According to HSE06, orthorhombic MnGa2WO8 (space group Cmmm) has a calculated E_gap of 2.3 eV. According to r2SCAN, ZnGeO3 (space group Pmma) has a Ge–O nearest-neighbor distance of 1.73 Å and a Zn–O nearest-neighbor distance of 1.98 Å. According to r2SCAN+rVV10, orthorhombic HgZnTe2 (space group Pna21) has an E(VB) − E(VB−1) of 0.00 eV. At the r2SCAN level, trigonal Mg6Ir2Au (space group P-3m1) shows an E_f of -0.4 eV atom⁻¹. According to r2SCAN, monoclinic K3HS2O8 (space group C2/c) has a stiffness coefficient c44 of 19.0 GPa, a stiffness coefficient c55 of 16.4 GPa, a stiffness coefficient c66 of 12.2 GPa, a stiffness coefficient c15 of 0.3 GPa, a stiffness coefficient c25 of 6.3 GPa and a stiffness coefficient c35 of -2.0 GPa. At the r2SCAN level, orthorhombic Ti6GaSn (space group Amm2) shows a normalized volume derivative of the magnetic moment, (V/M)(dM/dV) of 3.10 and a bulk modulus under hydrostatic loading of 115 GPa. According to r2SCAN, trigonal SrMgCu2Ga2 (space group P-3m1) has an elastic shear modulus of 40.2 GPa, a Young's modulus of 99.5 GPa, a Poisson coefficient of 0.24, a volumetric mass density of 5.37 g/cm³, a bulk modulus under hydrostatic loading of 62.6 GPa and an elastic anisotropy (universal index) of 0.65. According to r2SCAN with spin–orbit coupling, C10H16O5 (space group P21) has a SOC-induced valence-band spin splitting of 0.00 meV and a CB spin splitting of 0.00 meV. At the r2SCAN+rVV10 level, monoclinic Na2Cu(CO3)2·3H2O (space group P21/c) shows an effective valence band density of states (300 K) of 1.4e+21 per cm³, a spacing between the uppermost valence band and the next one of like spin of 0.00 eV and an energy offset to the valence-band maximum of the other spin channel of 0.00 eV. At the r2SCAN+rVV10 level, Na2PmAcTe4 (space group P2/m) shows an E_f of -1.6 eV atom⁻¹. According to r2SCAN with spin–orbit coupling, orthorhombic Ca4GaSb (space group Pnma) has a SOC-induced valence-band spin splitting of 0.00 meV, a valence-band spin-splitting coefficient α of 0.00 eV Å, a CB spin splitting of 0.00 meV and a k-linear conduction-band spin-splitting coefficient of 0.00 eV Å. At the r2SCAN+rVV10 level, monoclinic Ba6As2SeS (space group P21/c) shows an electron count per formula unit in the interstitial region of 0.26.